Calculated properties

Task: estimate the DFT (r2SCAN) result for Bi2Pt7PdP2 (I4/mmm, #139).
Answer: width of hyperbolic range 0.00 eV and mean interband ε2 from 800 to 2500 nm 50

Q: What does DFT (r2SCAN) give for AuPd4La2Si3 (P-4m2, #115)?
A: The width of hyperbolic range is 0.00 eV and the mean interband ε2 from 800 to 2500 nm is 35.

Task: estimate the DFT (r2SCAN) result for YScGa3 (Cmcm).
Answer: width of hyperbolic range 0.00 eV and mean interband ε2 from 800 to 2500 nm 29

Q: What does DFT (r2SCAN) give for Zn2Rh5Hf (I4/mmm, #139)?
A: The width of hyperbolic range is 0.00 eV and the mean interband ε2 from 800 to 2500 nm is 50.

Q: What does DFT (r2SCAN) give for Zn3Dy (Pnma, #62)?
A: The width of hyperbolic range is 0.00 eV and the mean interband ε2 from 800 to 2500 nm is 39.

Q: What does DFT (r2SCAN) give for Cu3Rh2Mg3 (Pmmm, #47)?
A: The width of hyperbolic range is 0.00 eV and the mean interband ε2 from 800 to 2500 nm is 37.

Q: What does DFT (r2SCAN) give for Pd3IrBa2Sb4 (P-4m2, #115)?
A: The width of hyperbolic range is 0.06 eV and the mean interband ε2 from 800 to 2500 nm is 27.

Q: What does DFT (r2SCAN) give for Al2Cu3Ca (Cmmm, #65)?
A: The width of hyperbolic range is 0.00 eV and the mean interband ε2 from 800 to 2500 nm is 39.